Computed values

W3SnS7Se (space group P3m1), neutral S vacancy (site 3 of 7), 36-atom cell / rVV10 (remark: doubtful: the cells may differ in a second way, such as a distortion that only some of them made, so their differences needn't come from the stated change) / density of states within about 0.4 eV of the Fermi level: 0.052 states/eV per atom
La2Rh3Zn (space group R-3m), neutral Rh vacancy, 24-atom cell, from the pure elements / DFT (PBEsol) / formation energy: 1.89 eV
Y3Au2Zn (space group P4/mmm), (110) surface, 10.1 Å film / r2SCAN+SOC / work function: 3.45 eV
HfTi2Si2 (space group P4/mbm) / r2SCAN+SOC / density of states within about 0.2 eV of the Fermi level: 0.720 states/eV per atom
trigonal La₃Sb₂S (space group P3̄m1) / r2SCAN meta-GGA / volume: 31.8 Å³ per atom
clinopyroxene MgGeO₃, substitutional Au impurity at the Mg site (site 1 of 2), 1 in every 8 substituted / DFT (PBEsol) / net spin moment of the cell: 1 μB / largest spin moment on one atom: 0.498 μB
tetragonal CrIr₈ (space group I4/mmm), substitutional Zn impurity at the Ir site (next to 1 Cr and 11 Ir), 1 in every 24 substituted / DFT (PBEsol) / density of states within about 0.4 eV of the Fermi level: 0.893 states/eV per atom
triclinic RaIrPtSe₅O (space group P1) / DFT (PBEsol) / volume: 24.7 Å³ per atom
monoclinic Ge₂SSe₃ (space group Cm), substitutional As impurity at the Se site (site 3 of 3), 5.56% As substitution / DD-RSH-CAM / calculated widest gap near the Fermi level: 2.113 eV / calculated gap between filled and empty levels: 2.113 eV / net spin moment of the cell: 1 μB / largest spin moment on one atom: 0.452 μB
monoclinic CsKNH₅ (space group Cm) / PET-MAD-S 1.6 (machine-learned potential) / formation energy: -0.24 eV per atom
orthorhombic RhPtPd₂Ga₂ (space group Pmc2₁) / DFT (PBEsol) / bulk modulus: 202 GPa
full-Heusler MnCo₂Al(110) slab, d_slab = 9.9 Å / DFT (PBEsol) / density of states within about 0.2 eV of the Fermi level: 0.895 states/eV per atom / spin polarisation near the Fermi level: 36.52 % / largest spin moment on one atom: 3.007 μB
tetragonal Ta₂Si (space group I4/mcm), substitutional Ru impurity at the Ta site, 1 in every 16 substituted / DFT (PBEsol) / substitution energy: 0.42 eV
AlB2-type UB₂(101̄1) slab, d_slab = 11.0 Å / r2SCAN meta-GGA / work function: 3.18 eV; vs observed: UB2 (P6/mmm): work function = 3.3 eV (thermionic emission)
tetragonal MgSc₃Pd₂(110) slab (space group P4/mmm), d_slab = 4.7 Å / HSE06 hybrid DFT / density of states within about 0.2 eV of the Fermi level: 0.650 states/eV per atom
orthorhombic FeIr₃Ag₂Rh₁₀ (space group Pmm2), closely spaced impurity pair / PET-OMat-S (machine-learned potential) / interaction energy of the pair (negative for attraction): -0.271 eV
orthorhombic Mg₂Cd₃STe₄(100) slab (space group Imm2), d_slab = 4.5 Å / DFT (PBEsol) / surface energy: 0.27 J/m²
LaAuO3 (space group P21/m), (100) surface, 15.3 Å film / HSE06 hybrid DFT / calculated band gap: 3.33 eV
Ti2AlO (space group P63/mmc), neutral Ti-on-Al antisite, 32-atom cell, from the pure elements / r2SCAN meta-GGA / formation energy: 0.18 eV
ScZr3O (space group R-3m), Hf substituting for Zr, 1 in 21 / DFT (PBEsol) / density of states within about 0.4 eV of the Fermi level: 0.963 states/eV per atom
tetragonal RuNi₂Ga₃ (space group P4/mmm) / r2SCAN meta-GGA / volume: 12.5 Å³ per atom
W2TiMoTe8 (space group P3m1), Cr substituting for W (site 1 of 2), 1 in 6 / BEEF-vdW / density of states within about 0.4 eV of the Fermi level: 0.293 states/eV per atom / spin polarisation near the Fermi level: -6.27 % / net spin moment of the cell: 0.107 μB / largest spin moment on one atom: 1.310 μB
tetragonal TbAgTe₂(100) slab (space group P4̄2₁m), d_slab = 6.9 Å / HISS (remark: not the ground state) / ionization energy: 6.04 eV
monoclinic La₂AgGa₁₀ (space group C2/m) / TM / density of states within about 0.4 eV of the Fermi level: 0.299 states/eV per atom
CuAl2O4 (space group Fd-3m) / MS1 / density of states within about 0.4 eV of the Fermi level: 0.423 states/eV per atom / spin polarisation near the Fermi level: -97.82 % / largest spin moment on one atom: 0.683 μB
tetragonal Pt₄NiAu (space group P4/mmm) / r2SCAN meta-GGA / calculated band gap: 0.00 eV
orthorhombic Sr₂Ag₄BiSb₃ (space group C222), substitutional As impurity at the Sb site (4-fold site), 1 in every 9 substituted / PET-MAD-S 1.6 (machine-learned potential) / substitution energy: 0.12 eV
monoclinic Ni₂GeSi (space group P2₁/m) / DFT-LDA (remark: doubtful: it includes the strain energy of another functional's geometry) / formation energy: -0.41 eV per atom
orthorhombic Sr₂AgGeSi₂ (space group Fmmm), neutral Ge on the Si site, periodic cell with 24 atoms / HISS / density of states within about 0.4 eV of the Fermi level: 0.129 states/eV per atom
Sr3Nb2O7 (space group I4/mmm) / DFT (PBEsol) / density of states within about 0.4 eV of the Fermi level: 0.227 states/eV per atom
orthorhombic Sc₂ZrNi₄Si₄ (space group Immm), substitutional Pb impurity at the Si site (6-fold site), 1 in every 16 substituted / r2SCAN+rVV10 / substitution energy: 2.67 eV
tetragonal GaGe₂Bi(110) slab (space group I4̄2d), d_slab = 6.4 Å / WC / calculated band gap: 0.00 eV